DFT results

When Sr$_4$Au$_4$BiSb (P4/m) is calculated with HSEsol+SOC (remark: doubtful: it includes the strain energy of another functional's geometry), the formation energy referenced to the P4/mbm phases of Sr$_2$Au$_2$Bi and Sr$_2$Au$_2$Sb is 7.361 meV/atom.